Compound & Symmetry & System & Theory & Remark & Result \\
\hline
wurtzite AlN alloyed with Mg and Ta at 4.17% and 2.08% of the cation sites, respectively & - & fully relaxed, single Al$_{45}$Mg$_2$TaN$_{48}$ SQS & DFT-HSE06 & not checked against measurements & lattice parameter a 3.124 Å; unit-cell dimension along the c axis 4.981 Å \\
substitutional W at one S site next to a vacant S site in the same S plane of freestanding single-layer 2H-WS$_2$ & - & - & rev-vdW-DF2 & - & stable charge state at midgap Fermi level 0.00 e \\
Al-for-Ta substitution in the TaN(001)/a-Al$_2$O$_3$/TaN(001) stack (excess O: 4.8 nm⁻²) & - & electrode surface layer at interface 1, local coordination 5×N + 1×O, areal concentration 8.0×10¹³ cm⁻² & DFT-HSE06 & one site in one model & Bader charge on Al 2.50 e \\
removal of one fluorine atom from an isolated IF$_4$ molecule to leave IF$_3$ & - & - & r2SCAN-D4//ωB97X-D3(BJ) & not checked against measurements & BDE at 0 K 2.25 eV \\
removal of one fluorine atom from an isolated SnOF$_2$ molecule to leave SnOF & - & - & r2SCAN-D4//ωB97X-D3(BJ) & not checked against measurements & BDE at 0 K 3.73 eV \\
pseudomorphic Rh/Pt(110) & - & - & r2SCAN+rVV10 & this method missed its lab check on wetting; the slab's magnetism may be an artefact & incremental formation energy per atom of layer 1 vs. unstrained bulk metal (negative values indicate wetting) 0.12 eV; differential formation energy per atom of monolayer 2 (reference: unstrained bulk metal) 0.17 eV; differential formation energy per atom of monolayer 3 (reference: unstrained bulk metal) 0.09 eV; formation energy of the first monolayer per unit area, from the bulk metal and the bare substrate 0.17 J m-2; cohesive energy per atom of the first monolayer on the substrate, including film–substrate bonding, vs. free atoms (positive = bound) 5.67 eV; energy cost per atom of placing the first monolayer in the second layer, with the substrate's top layer above it -0.09 eV \\
N(CH$_3$)$_3$ on AlF-precovered Rh(111) (11.9 AlF/nm²) & - & simulation cell of 1.01 nm² in the surface plane & RPBE//rev-vdW-DF2 & the same calculation in rev-vdW-DF2 missed its lab check on clean surfaces; the search may have missed a lower arrangement of the layer & E$_{ad}$ (negative = bound) 0.11 eV \\
SiH3(NMe2) adsorbed on bare In0.5Ga0.5As(110) & - & coverage 0.69 × 10¹⁴ cm⁻², molecular state & r2SCAN+rVV10 & the alloy is an ordered stand-in & adsorbate net charge from Bader analysis 0.04 e; ΔE$_{vac}$ on adsorption -0.65 eV \\
H-terminated Si(001)-(2×1) & - & reaction SnCl2(g) + H* → SnHCl2* (insertion in a surface bond) at a surface Si atom, periodic cell with a 2.36 nm² cross section & transition-state theory on HSE06-D3(BJ)//r2SCAN+rVV10 & not checked against measurements & log10 of the reaction rate per free site (s⁻¹) from the gas phase at 1 Torr and 400 °C -4.2; log10 of the reaction rate per free site (s⁻¹) from the gas phase at 1 Torr and 600 °C -2.8; log10 of the reaction rate per free site (s⁻¹) from the gas phase at 1 Torr and 800 °C -1.9; log10 of the reaction rate per free site (s⁻¹) from the gas phase at 1 Torr and 1000 °C -1.2; log10 surface reaction rate constant (s⁻¹, from the adsorbed state, 400 °C) 1.8; log10 surface reaction rate constant (s⁻¹, from the adsorbed state, 600 °C) 4.3 \\
In-Ga-Zn oxide (amorphous, 1:1:4 metal atomic ratio) & - & Zn atom (bonded to 4 O; 2.86 Å from the defect) at an O vacancy holding one H (charge -1; as H on metal; the missing O was bonded to 4 Zn; nearest metals Zn at 1.5 Å, Zn at 1.7 Å, In at 2.1 Å, Zn at 2.7 Å and Zn at 3.3 Å) & DFT-r2SCAN & not checked against measurements; a learned potential made the glass; it may ionize in a larger cell; metals trap two of the electrons, and in HSE06 such forms are almost never as stable as charge +1; without the cell's charged background, about 0.2 eV higher per unit of positive charge; with the core hole its sign may differ & initial-state Zn 1s core-level binding energy shift relative to the Zn average in the defect-free film -0.09 eV; initial-state contribution to the Zn 1s binding energy shift, referenced to the same atom with no defect present -0.02 eV \\
SiH3(NEt2) adsorbed on bare anatase TiO2(101) & - & coverage 0.86 × 10¹⁴ cm⁻², molecular state & ωB97M-V//r2SCAN+rVV10 & not checked against measurements & energy of adsorption, negative when adsorption is favorable -1.11 eV \\
the aqueous cleavage of the Si-N bond of Si(NH2)2-NH in the ring Si(NH2)2NH(SiH2NH)2 (a cluster model of silicon nitride) by water (helped by H3PO4) & - & 3 further explicit waters, etchant at 1 mol/L, associative path & ωB97M-V/SMD//B3LYP-D4 & this method missed its lab check & electronic energy change from the isolated reactants to intermediate 3 (adduct) -115.3 kJ/mol; ΔE$_{elec}$ of hydrogen-transfer TS4 relative to infinitely separated reactants -91.4 kJ/mol; IM4 adduct electronic energy relative to the sum of the isolated reactant energies -114.9 kJ/mol; ΔE$_{el}$(TS5, Si–N cleavage) vs. separated reactants -98.2 kJ/mol; electronic energy ΔE of the product complex referenced to the free reactants -177.7 kJ/mol \\
aluminum vacancy point defect sitting on the 180° wall between polar domains, wall plane (11-20), in AlN with the wurtzite (B4) structure & - & armchair inversion domain boundary, supercell charge -3, wall cross-section 107 Å² per defect, wall advancing without bending & PBEsol on r2SCAN+rVV10 geometries & not checked against measurements; uncorrected for its images' field, which can attract the wall & E$_b$ (wall step through the defect, easier direction) 1.172 eV; domain-wall step barrier through the defect, harder direction 1.173 eV; overall energy barrier for the domain wall to pass the defect, easier direction 2.323 eV; highest overall energy barrier for domain-wall motion past the defect in the harder direction 2.323 eV \\
amorphous In-Ga-Zn oxide (In:Ga:Zn = 2:1:1) & - & In atom (bonded to 5 O; 3.83 Å from the defect) at an O vacancy (charge +2; the missing O was bonded to 2 In and 1 Ga; nearest metals In at 2.2 Å, Ga at 2.7 Å, Zn at 2.7 Å, In at 2.7 Å and Zn at 3.0 Å) & LAK on r2SCAN geometries & such values missed their lab check, which had only other elements; a learned potential made the glass & quadrupole coupling constant C_Q of ¹¹⁵In -291 MHz \\
orthorhombic Ta$_3$B$_4$ (tantalum boride) & #71 & r2SCAN-optimized geometry with lattice parameters a < b < c & PBEsol + Boltzmann transport with a constant mean free path & the same calculation in r2SCAN missed its lab check & Hall carrier concentration n$_H$ at 295 K (from the magnitude of the mean R$_H$) 4.83 ×10²² cm⁻³; μ$_H$(295 K) per nm of mean free path 1.24 cm² V⁻¹ s⁻¹ \\
bare NiSi(010), in the setting Pnma, whose b is the shortest axis & - & Cl atom (bonded to Ta; Cl-Ta 2.35 Å) of intact adsorbed TaCl5, coverage 0.89 per nm² & RPBE ΔSCF on r2SCAN+rVV10 geometries & its lab check passed, but had no case like this; the thin slab distorts; the surface is metastable, as it has a lower form; at best metastable, as a reacted form is lower; a charge-transfer final state, so the main line may lie higher & Cl 2p3/2 XPS peak position on a Fermi-referenced binding-energy scale calibrated with one measured line 198.15 eV \\